compound; space group; system; method; median free path of the heat carriers [nm]; median velocity of the phonons responsible for heat conduction [km/s]; thermal-conductivity-weighted median phonon lifetime [ps]
Nd2WO6; #19; T = 600 K; r²SCAN; 25; 2.4; 7.7
BaSrMnSe3; #62; T = 600 K; r²SCAN+rVV10; 6.6; 1.9; 3.7
RbScO2; #166; T = 600 K; r²SCAN; 7.1; 3.4; 2.5
Al3CrS6; R3; at 300 K; r²SCAN; 33; 3.9; 7.5
Sc2Se3; #70; T = 300 K; r²SCAN; 62; 2.5; 20
RbZnBP2O8; #2; T = 600 K; r²SCAN; 1.9; 2.2; 1.4
Zn3MnTe4; #215; T = 300 K; r²SCAN+rVV10; 260; 1.9; 140
BaGa2Se2S2; #66; T = 600 K; r²SCAN+rVV10; 13; 1.9; 6.8